DFT results

Task: estimate the transition-state theory on r2SCAN+rVV10 result for HfCl4 adsorbed on a full inhibitor layer of pyridine (bound by pyridine → C5H4N* + ½ H2; 4.7 per nm²) on clean W(110) (cell footprint 1.48 nm²) (remark: not checked against measurements; the inhibitors move aside, over an unknown barrier; with estimated vibrations).
Answer: lg(A/s⁻¹) for desorption of the undissociated molecule, T = 250 °C 18.3